1T-NiTe2 (space group P-3m1), -3% uniaxial strain along [0001], other dimensions held
functional: DFT (PBE)
density of electronic states g(E) within roughly 0.2 eV on either side of the Fermi level: 0.504 states/eV per atom
mean carrier speed at the Fermi energy: 6.191 10⁵ m/s

V2CSi (space group R-3m)
functional: rSCAN
remark: doubtful: the average over energy may be far from the value at the Fermi level itself, and can even change the other way
density of electronic states g(E) within roughly 0.2 eV on either side of the Fermi level: 0.933 states/eV per atom

BaSrTa2O6 (space group Fm-3m)
functional: DFT (PBEsol)
density of electronic states g(E) within roughly 0.2 eV on either side of the Fermi level: 0.221 states/eV per atom
VRH shear modulus G: 97.95 GPa
E_VRH: 252.6 GPa
Poisson's ratio νH in the Hill approximation: 0.289
isotropic aggregate VP: 6.215 km s⁻¹
shear sound speed (polycrystalline): 3.384 km s⁻¹

CoCuSn2 (space group P-3m1), -0.8% biaxial strain in the (11-20) plane
functional: DFT (PBEsol)
density of electronic states g(E) within roughly 0.2 eV on either side of the Fermi level: 0.617 states/eV per atom
mean carrier speed at the Fermi energy: 5.592 10⁵ m/s
ΔE vs. the undeformed cell: 1.305 meV per atom